Formula  System  Functional  Shortest Co-Ni distance [Å]  Shortest Co-Al distance [Å]  Expansion normal to the boundary, relative to the clean one [Å]  Magnetic moment of the Co solute [μB]
Co substituting for Al at the Σ3 (112)[1-10] symmetric tilt grain boundary in CsCl-type NiAl  2.49 solute atoms per nm²  r2SCAN  2.44  2.45  -0.03  1.89